Computed values

trigonal Cd6SeTe5 (#156); r2SCAN; formation energy -0.59 eV per atom
monoclinic gallium vanadate (#12); PBEsol (remark: doubtful); electron effective mass 1.71 electron masses
orthorhombic Ta6MoRh (#65); HSE06; density of states within about 0.2 eV of the Fermi level 0.573 states/eV per atom
rhombohedral In3Ga5P2As6 (#160), (0001)-plane biaxial strain: -0.8%; HSE06; volume 24.0 Å³ per atom
In3GaSe3S (Cm), +0.5% uniaxial strain along [001]; LDA; volume 26.3 Å³ per atom
trigonal Hg3Zn5S5Se3 (#156); r2SCAN; formation energy -0.63 eV per atom
cubic Ni2AlSi (#225), keeping the Ru2AlSi lattice; PBEsol; lowest optical phonon at the zone centre (negative if imaginary) 81.47 cm⁻¹
tetragonal HfNi3Zn4 (#139); PBEsol+SOC; density of states within about 0.2 eV of the Fermi level 0.482 states/eV per atom
rhombohedral Zn2GaAl3O8 (#166); B3PW91; calculated band gap 5.80 eV
Pt2Si2S3O3 (Cm); MACE-MPA-0 (machine-learned potential) (remark: doubtful: it includes the strain energy of another functional's geometry); formation energy -1.07 eV per atom
orthorhombic Cu5As (#65), keeping the Fe5As lattice; PBEsol; lowest optical phonon at the zone centre (negative if imaginary) -41.28 cm⁻¹
tetragonal CaNiGa6 (#123), keeping the CaAuGa6 lattice; MS1; density of states within about 0.2 eV of the Fermi level 0.370 states/eV per atom
tetragonal LiCu2BiS4 (#121); LDA; density of states within about 0.2 eV of the Fermi level 0.453 states/eV per atom
monoclinic NaYAs2O7 (#5), -1% axial strain in the [100] direction; HSE06; calculated smallest direct gap 5.893 eV
tetragonal MgAg2SiSe4 (#121), -1.5% axial strain in the [001] direction; r2SCAN; calculated band gap 1.27 eV
CoNiCu4 (P4/mmm); r²SCAN+rVV10; magnetic moment 0.29 μB per atom